LAK on r2SCAN geometries predicts that an O atom (bonded to 1 In, 1 Ga and 2 Zn; 3.24 Å from the defect) at interstitial H (charge +1; as a hydroxyl; nearest metals Zn at 2.5 Å, Ga at 2.7 Å, In at 2.8 Å, Zn at 2.9 Å and Zn at 3.0 Å) in InGaZnO4 (amorphous, low density, 5.53 g/cm³) (remark: such values missed their lab check; a learned potential made the glass) has a ¹⁷O quadrupolar coupling constant C_Q of 2.86 MHz.